First-principles data

Within r2SCAN meta-GGA, H at an interstitial site in zinc-blende BAs (net charge -1 e) (remark: such values missed their lab check) is found to have an initial-state chemical shift of the As 3d binding energy with respect to the defect-free host, averaged over 3 atoms located 2.3 Å from the center of the defect of -0.62 eV, an initial-state chemical shift of the As 3d binding energy with respect to the defect-free host, averaged over 3 atoms located 2.5 Å from the center of the defect of -0.34 eV and an As 3d binding energy shift relative to defect-free bulk in the initial-state approximation (single atom 4.0 Å from the defect centre) of -1.58 eV.